Calculated properties

Zr5Co2SiGe3 [P3m1] by r²SCAN -> net moment 0.10 μB/atom